{"formula": "zinc-blende GaP", "sg": "F-43m", "case": "Cd on Ga's site next to a vacancy of Ga, in its lowest form at each charge", "xc": "DD-r2SCAN", "remark": "the pair may not be bound; not checked against measurements", "trap level Et − Ev (4-/3-) [eV]": 1.76, "rate of change with pressure of ET − EV for the (-3/-4) level [meV/GPa]": 15, "pressure coefficient of the depth of the (-3/-4) charge transition level below the conduction band edge [meV/GPa]": -33}
{"formula": "monoclinic ordered Ga0.125Al0.875N", "sg": "Cm, monoclinic", "case": "Gd dopant on a Ga site, chemically ordered alloy", "xc": "r2SCAN with HSE06 band edges + a polaron self-interaction correction", "remark": "the host's gap may be too narrow; 4f levels left out", "trap level Et − Ev (0/1+) [eV]": 0.58, "trap depth Ec − Et (0/1+) [eV]": 4.65}
{"formula": "4H-silicon carbide", "case": "complex formed by a N dopant on a C site and a Cl dopant on a C site, global-minimum configuration found for each charge state", "xc": "r2SCAN", "remark": "not checked against measurements", "trap level Et − Ev (1+/2+) [eV]": 1.74, "rate of change with pressure of ET − EV for the (+2/+1) level [meV/GPa]": 4, "pressure coefficient of the depth of the (+2/+1) charge transition level below the conduction band edge [meV/GPa]": -2}
{"formula": "alpha-quartz SiO2", "sg": "P3221", "case": "C on O's site next to interstitial K, net spin 0 μB at charge +3 and 1 μB at charge +2", "xc": "DD-r2SCAN", "remark": "it has rearranged away from the named sites; the same atoms are lower as another defect; the pair isn't bound at some charges; an unsure charge correction", "trap level Et − Ev (2+/3+) [eV]": 2.24, "trap depth Ec − Et (2+/3+) [eV]": 8.34}